clean monoclinic HfO2(-111) slab, surface Hf atom (bonded to 6 O, and to F of the adsorbate; 1.4 Å below the adsorbate-free surface's top heavy atom) beside intact adsorbed XeF2, coverage 0.76 per nm²
functional: HSE06 ΔSCF on r2SCAN+rVV10 geometries
remark: its lab check passed, but had no case like this; its calibration, in a metal, may not carry over; at best metastable, as a reacted form is lower; less sure for a transition metal in a compound
core-level Hf 4f7/2 binding energy (from the vacuum level of the adsorbate-free surface, calibrated to one measured line): 21.74 eV